Calculated properties

When RbKPb₂S₃ (space group Cm) is calculated with r²SCAN+SOC (remark: doubtful: the cell and its end members may not have kept one structure), the ΔE_mix vs. C2/m K₂Pb₂S₃ and C2/m Rb₂Pb₂S₃ is -0.369 meV atom⁻¹.